Simulation summary

Crystal & Space group & Functional & Remark & ΔH_mix relative to TiRh (P4/mmm) and VRh (P4/mmm) [meV per atom] \\
\hline
Ti₃VRh₄ & I4/mmm & PBEsol & doubtful: the cell and its end members may not have kept one structure & 27.35 \\